First-principles data

H_i defect in amorphous In-Zn oxide, cation ratio In:Zn = 1:3 was studied in DD-PBE0 (remark: a learned potential made the glass; not checked against measurements; in r2SCAN it would probably ionise first at some sites; a larger cell would probably lower r2SCAN's barrier at some sites), where its σ(Ea,min) over sites for a single metal-to-metal H hop, q = -1 equals 0.37 eV.

Within ωB97M-V/SMD//B3LYP-D4, the attack of aqueous HF2⁻ on SiGe beneath its native oxide (modeled by the Si(OSiH3)3-GeH3 cluster) with rupture of the Si–Ge bond (3 added explicit waters, c(etchant) = 1 mol/L, along the associative path) (remark: this method missed its lab check; B3LYP-D4 and ωB97M-V disagree, so the saddle may be misplaced; ωB97M-V's barriers for Ge and SiGe are far above those from measured etch rates) is found to have a gas-phase electronic contribution to the activation free energy at 25 °C of -103.6 kJ mol⁻¹, an implicit-solvent correction to the activation free energy at 25 °C of 86.1 kJ mol⁻¹, a zero-point energy contribution to the Gibbs free energy of activation at 25 °C of 12.4 kJ mol⁻¹, a thermal enthalpy component of the free energy barrier at 25 °C of -3.6 kJ mol⁻¹ and an entropy correction (-TΔS) to the Gibbs activation energy at 25 °C of 68.1 kJ mol⁻¹.

Within scalar-relativistic Hartree-Fock, an isolated pair of neutral Ne and Kr atoms (lowest electronic state found, head-on collision, by centre-of-mass energy) (remark: the same calculation in r2SCAN missed its lab check on noble gases' repulsion below 80 eV) is found to have a closest-approach distance at 1 eV of 2.253 angstrom, a closest-approach distance at 3 eV of 1.944 angstrom, a closest-approach distance at 10 eV of 1.589 angstrom, a closest-approach distance at 30 eV of 1.229 angstrom, a closest-approach distance at 100 eV of 0.900 angstrom and a closest-approach distance at 300 eV of 0.677 angstrom.

β-Ga2O3 (C2/m) with Sn on 8.33% of the Ga sites (3.2×10²¹ cm⁻³) (periodic array of neutral dopants, site beside 6 O, at the undoped r2SCAN lattice, site symmetry m, no spin-orbit coupling) was studied in r²SCAN (remark: not checked against measurements), where its cell volume times rms matrix element of the dopant potential between conduction states separated by 0.87 Å⁻¹ and lying 1.74 eV from the band edge equals 59 eV Å³.

Within RPBE//rev-vdW-DF2, CCHCHCHC(ads) → CCHCHCC(ads) + H(ads) on the Ir(211) surface (remark: not checked against measurements) is found to have an energy of reaction with all species adsorbed separately of -0.12 eV.

Within rev-vdW-DF2, Zn/Co(0001) adlayer system with atomic Zn (0.85 nm² surface supercell) (remark: lies above a mixture of thinner and denser layers in rev-vdW-DF2) is found to have a work function of the adsorbate-covered surface at 4.7 per nm² of 4.53 eV, an adsorbate Bader charge, averaged over the adlayer, at 4.7 adsorbates/nm² of 0.10 e, a work function of the adsorbate-covered surface at 7.1 per nm² of 4.53 eV, an adsorbate Bader charge, averaged over the adlayer, at 7.1 adsorbates/nm² of 0.08 e, a work function of the adsorbate-covered surface at 9.4 per nm² of 4.57 eV and an adsorbate Bader charge, averaged over the adlayer, at 9.4 adsorbates/nm² of 0.07 e.

Within HISS, Mg on Hf's site in HfZrO4 (Pc) (net spin 1 μB at charge +1 and 0 μB at charge 0, in a metastable form at charge 0) (remark: the same atoms are lower as another defect; such values missed their lab check) is found to have a photoluminescence linewidth at 0 K for recombination of a conduction-band electron with the defect in charge state +1 of 0.63 eV.

Within harmonic transition-state theory on RPBE//rev-vdW-DF2, MoBr2(ads) → MoBr(ads) + Br(ads) on the Mo(110) surface (remark: the barrier may be too low, as DFT didn't follow the whole path) is found to have a log10(k1/s⁻¹), forward step, T = 200 °C of 7.9, a log10(k1/s⁻¹), forward step, T = 300 °C of 8.7, a log10(k1/s⁻¹), forward step, T = 400 °C of 9.3 and a log10(k_rev/s⁻¹) at 300 °C, per site at unit coverages of 8.6.

the aqueous cleavage of the Si-O bond of SiF2-O in the ring SiF2O(SiH2O)4 (a cluster model of SiO2) by F⁻ (3 added explicit waters, c(etchant) = 1 mol/L, along the associative path) was studied in ωB97M-V/C-PCM//B3LYP-D4 (remark: this method missed its lab check), where its Gibbs free energy of association of the separated reactants into the reactant complex at 25 °C equals 31.5 kJ mol⁻¹, its free-energy difference at 25 °C (first intermediate, an adduct, minus separated reactants) equals -16.9 kJ mol⁻¹, its ΔG‡(TS2) with respect to the separated reactants for Si–O bond formation at 25 °C equals -0.1 kJ mol⁻¹, its Gibbs free energy of the second intermediate (adduct) relative to the separated reactants at 25 °C equals -10.1 kJ mol⁻¹, its free energy of the third transition state (3 hydrogen transfers) relative to the isolated reactants at 25 °C equals 33.1 kJ mol⁻¹ and its relative Gibbs energy of intermediate 3 (adduct, 25 °C, separated reactants = 0) equals 14.2 kJ mol⁻¹.

HCHO* on Si-terminated CoSi2(111) was studied in r2SCAN+rVV10//rev-vdW-DF2 (remark: the same calculation in rev-vdW-DF2 missed its lab check on binding energies), where its harmonic-oscillator adsorption free energy at 10 Pa, 200 °C equals -0.15 eV, its harmonic-oscillator adsorption free energy at 10 Pa, 300 °C equals 0.12 eV and its harmonic-oscillator adsorption free energy at 10 Pa, 400 °C equals 0.38 eV.

Within harmonic transition-state theory on rev-vdW-DF2, Ta(CH3)Cl* dissociation into TaCl* + CH3* on the nitrogen-terminated (10-11) surface of ε-TaN (remark: this method missed its lab check on barriers) is found to have a log10(k1/s⁻¹), forward step, T = 200 °C of 6.8, a log10(k1/s⁻¹), forward step, T = 300 °C of 7.9, a log10(k1/s⁻¹), forward step, T = 400 °C of 8.7 and a log10(k_rev/s⁻¹) at 300 °C, per site at unit coverages of 7.7.

Within HSE06 (relaxed in HSE06), an O vacancy holding one H in amorphous In-Zn oxide (In:Zn = 1:2) (averaged over sites, Fermi level at EC, chemical potentials from ½O2 and ½H2) (remark: a learned potential made the glass; not checked against measurements; some of its traps are shallow in r2SCAN, and may ionise in a larger cell) is found to have a formation energy of the defect in the -1 charge state of 4.48 eV.

The reaction O-H* + MoO2Cl2 → O-MoO2Cl* + HCl at a full inhibitor layer of trichloro(propyl)silane (bound by Si(nPr)Cl3 + H* → SiC3H7Cl2* + HCl; 2.7 per nm²) on amorphous Al2O3 surface bearing 7.2 OH groups per nm² (at a gas pressure of 10 Pa, in a 1.11 nm² simulation cell) was studied in transition-state theory on optB88-vdW//r2SCAN+rVV10 (remark: not checked against measurements; from a constrained structure, not a true saddle; one patch of a glass that a learned potential made; the separated products may be too high; the slab has a lower form; with estimated vibrations), where its lg(r_net / s⁻¹) per site, competing pathways excluded, T = 250 °C equals -4.0, its lg(r_net / s⁻¹) per site, competing pathways excluded, T = 400 °C equals -3.4 and its lg(r_net / s⁻¹) per site, competing pathways excluded, T = 550 °C equals -2.9.

an O vacancy with added H near the interface of amorphous Al2O3 on amorphous InGa3Zn2O8 (1.1 Å into the amorphous InGa3Zn2O8 from interface 1) was studied in HSE06 (remark: one site in one model; the passivant doesn't stay bonded at the defect), where its spin-only total magnetic moment of the supercell, charge state +2 equals 1 μ_B, its shortest bond length of the H atom, to O, charge state +2 equals 0.961 angstrom, its q_IAO(H), charge state +2 equals 0.39 e and its Hirshfeld spin moment of the Ga atom carrying the most spin, charge state +2 equals 0.39 μ_B.

SiCl2⁻ formation through loss of neutral SiH3 in DEA to gaseous Si(SiH3)Cl2 was studied in ωB97M-V//ωB97X-D3(BJ) (remark: not checked against measurements), where its thermochemical threshold Eth(0 K) equals 0.33 eV.

gaseous PtOBr2⁺ (doublet, cation of: dibromooxoplatinum) was studied in r2SCAN-D4//ωB97X-D3(BJ), where its quartet-state electronic energy with respect to the doublet state equals 0.53 eV.

An ordered monolayer of the thiol C18H38S (R-SH → RS* + H*, R = octadecyl, H* on a surface anion) on pristine (001) facet of monoclinic-phase HfO2 (packing density 3.79 molecules/nm², 1 per supercell) was studied in optB88-vdW on rev-vdW-DF2 geometries (remark: not checked against measurements), where its energy change per molecule on reaction of the gas with the uncoated surface (negative if energy is released) equals -3.64 eV.

The band of the O-H stretch of hydrogen-bonded OH bonded to Hf and Si (one mode per cell) at the reacting site before the step O-HfCl3* + H2O → O-HfCl2(OH)* + HCl (earlier: HfCl4 binds at O-H and loses Cl as HCl) on hydroxylated α-cristobalite SiO2(101) (single silanols, 4.9 OH/nm²) (1.6 nm² supercell) was studied in PBEsol (remark: not checked against measurements; rough, from few k-points), where its in-plane IR intensity per cell (x + y) equals 840 km/mol.

Within r²SCAN, V_N-mediated As_N diffusion in rock salt zirconium(III) nitride (path: the lowest for long-range travel) (remark: not checked against measurements) is found to have an activation energy for migration of 3.65 eV.

Within r2SCAN+rVV10 on r2SCAN geometries, interstitially incorporated La in amorphous Si2N2O (q = +1 e, averaged over the simulation cells) (remark: not checked against measurements; a learned potential made the glass; the guest binds to a flaw of the glass in some cells; a lower path may be missing) is found to have an activation barrier for moving 10 Å from the ground-state site of 6.50 eV.

the gas-phase dissociation Se2 → Se + Se (parent molecule: diselenium) was studied in CCSD(T)//ωB97X-D3(BJ) (remark: not checked against measurements), where its bond dissociation energy at 0 K equals 3.20 eV.

Within r2SCAN+rVV10, a surface Ga atom (bonded to 3 O, and to O of the adsorbate; 1.3 Å below the adsorbate-free surface's top heavy atom) beside intact adsorbed O3 on amorphous InGaZnO4 bearing 6.9 OH groups per square nanometer (coverage 0.86 × 10¹⁴ cm⁻²) (remark: one small patch, and a learned potential made the glass; the surface is metastable, as it has a lower form; a bond of the surface opens) is found to have a min. Ga-O bond distance of 1.82 angstrom, a largest bonded Ga–O distance of 1.89 angstrom and a bond length between surface Ga and adsorbate O of 1.86 angstrom.

Within PBEsol, a 5-atom Ir cluster on monolayer MoTe2 (lowest form found, unreacted with the surface) (remark: the same calculation in r2SCAN+rVV10 missed its lab check) is found to have an average adatom–adatom binding energy per atom of the cluster, isolated-adatom reference (positive = attractive) of 1.31 eV, an E/atom above the bulk metal of 2.81 eV and an average binding energy per atom of the supported cluster, free-atom reference (positive = bound) of 5.57 eV.

Within transition-state theory on optB88-vdW//r2SCAN+rVV10, the reaction Ti(NMe2)4 → C8H23N4Ti* + H* (by C-H scission; Ti(NMe2)4 = tetrakis(dimethylamido)titanium) at a full inhibitor layer of aniline (bound by aniline → C6H6N* + ½ H2; 1.9 per nm²), less one molecule per cell, on Ru (0001), bare (at a gas pressure of 10 Pa, in a 1.57 nm² simulation cell) (remark: not checked against measurements; with estimated vibrations) is found to have an Arrhenius activation energy Ea with the adsorbed state as initial state, T = 250 °C of 0.51 eV, a log10[k(250 °C)/s⁻¹] for the adsorbed precursor state reacting of 8.2, a log10(k_rev/s⁻¹) at 250 °C of 4.0 and a log10 of the reactive sticking coefficient at 250 °C of 0.0.